First-principles data

* layered hexagonal Al0.75Sc0.25N alloyed with Ga (16.7% of the cation sublattice), flat layers imposed, epitaxial constraint: wurtzite-phase (0001), biaxial strain +1%, single quasirandom configuration, Al28Sc12Ga8N48: r2SCAN+rVV10 mean Bader charge of Al 2.52 e, mean Bader charge of Ga 1.71 e, mean Bader charge of Sc 1.86 e, mean Bader charge of N -2.22 e
* *AlHI → *AlH + *I on Al3Ti(110) (Al-terminated): rev-vdW-DF2 Al-I distance in the transition state (breaking bond) 3.19 Å, magnitude of the transition state's imaginary frequency (rigid slab) 26 cm-1, net Bader charge on the adsorbate in the transition state -0.68 e, zero-point correction to the forward barrier -0.02 eV
* germanium (100)-(2×1) surface passivated with one OH and one H per dimer, OH groups in a line on one side of the dimer row, reaction O-H* + BCl3 → O-BCl2* + HCl (first ligand exchange), A = 1.28 nm² per surface cell: r2SCAN+rVV10 H-Cl distance at the transition state (a bond that the reaction forms) 2.28 Å, B-O distance at the transition state (a bond that the reaction forms) 1.41 Å, O-H distance at the transition state (a bond that the reaction breaks) 0.99 Å, B-Cl distance at the transition state (a bond that the reaction breaks) 2.96 Å, lower bound on the transition state's imaginary frequency 214 cm-1
* GaInZnO4 (R3m), Ir replacing Zn: r2SCAN with HSE06 band edges (remark: an unsure finite-size correction) zero phonon line (electron capture at charge +3) 1.69 eV, relaxation energy (electron capture at charge +3) 1.00 eV, mean phonon energy (electron capture at charge +3) 64 meV, lower bound on the Huang Rhys factor (electron capture at charge +3) 15.7, classical barrier to nonradiative capture (electron capture at charge +3) 0.12 eV, emission width at 300 K (electron capture at charge +3) 0.65 eV
* MoSi2-type Zr2Pd (I4/mmm), r2SCAN structure: HSE06 + Boltzmann transport with a constant mean free path (remark: the same calculation in r2SCAN missed its lab check) apparent carrier density from the size of the mean Hall coefficient at 295 K 3.98 ×10²² cm⁻³, Hall mobility at 295 K per nm of mean free path 1.24 cm²/(V s)
* pristine W(110), reaction BuNH2 → C4H10N* + H* (by C-H scission; BuNH2 = butylamine), A = 1.13 nm² per cell: optB88-vdW//r2SCAN+rVV10 (remark: not checked against measurements) reaction energy (from the separated reactants to the adsorbed products, with the surface annealed) -1.98 eV
* HfO2 (Pca2_1), complex of an O monovacancy and N replacing O, charge 0, spin 1/2, on the O site with 3 Hf at a mean 2.10 Å and the O site with 4 Hf at a mean 2.18 Å, about C1 symmetry, nucleus: Hf with 6 O at 2.10 to 2.21 Å, with the most spin: r2SCAN on HSE06 geometries (remark: the electron may be partly the host's own) net spin on the atom (in its Voronoi cell) 0.286 electrons
* a-SiO2 with a surface OH coverage of 4.1 per nm², reaction O-H* + MoOCl4 → O-MoOCl3* + HCl, surface cell area 1.45 nm², p = 10 Pa: transition-state theory on rev-vdW-DF2//r2SCAN+rVV10 (remark: this method missed its lab check on sticking probabilities; one patch of a glass that a learned potential made; the slab has a lower form) Arrhenius activation energy of the reaction from the adsorbed state (250 °C) 0.37 eV, log10 of the rate constant of the reaction from the adsorbed state in s⁻¹ (250 °C) 8.7, log10 of the reverse rate constant in s⁻¹ (250 °C) 11.7, log10 of the reaction probability per collision (250 °C) -2.3